X1-LSO, (20-1) surface | DFT (r2SCAN) | surface energy γ 1.0 J/m²
Ca3Al2Ge2 [Immm] | DFT (r2SCAN) | current spin polarization P (majority minus minority) 0.00 % | smallest unscreened plasma frequency for any polarisation direction 0.93 eV | largest plasma energy ħω_p along any direction 3.16 eV | product of bulk resistivity and electron mean free path 38.2 10⁻¹⁶ Ω m² | ρλ figure of merit along the optimum axis 23.1 10⁻¹⁶ Ω m² | ρλ along the worst axis 299.8 10⁻¹⁶ Ω m²
Hf3Si2 [P4/mbm, tetragonal], (111) surface | r2SCAN+rVV10 | surface energy γ 2.5 J/m²
TiCoNi2 [Amm2, orthorhombic] | DFT (r2SCAN) | maximum atomic magnetic moment μ_max 1.23 μ_B | μ_0M 0.23 T | unsigned degree of spin polarisation at E_F 74 % | energy advantage of parallel spin alignment over the best alternative arrangement 24 meV per magnetic atom